| Formula | Symmetry | Functional | Remark | Result |
|---|---|---|---|---|
| Li2MnF4 | C2/c | r²SCAN+U | - | shear modulus G 16 GPa; modulus of elasticity 43 GPa |
| Ag2GeSe2S | #36 | r²SCAN+rVV10 | - | volume 23.9 Å³ per atom |
| (201)-oriented Fe5Ir3 surface | #65 | DFT-r2SCAN | - | specific surface energy 2.67 J/m² |
| Mn12Ge5 | #155 | DFT-r2SCAN | the magnetic order is undecided | maximum atomic magnetic moment μ_max 3.76 Bohr magnetons; μ0M 0.34 T; absolute spin polarisation at the Fermi level 11 %; E(lowest non-FM order) − E(FM) -81 meV per magnetic atom |